Crystal  Symmetry  Functional  Bulk modulus K at the HSE06 level [GPa]  HSE06 shear modulus G [GPa]  Young's modulus calculated with HSE06 [GPa]
monoclinic CaAlSiN3  Cc  HSE06  183  102  258
rhombohedral aluminum vanadium oxide (Al3VO6)  R3  HSE06  249  129  330
Be3GePN5  C2  HSE06  231  180  429
InAl4N5  I-4  HSE06  197  112  283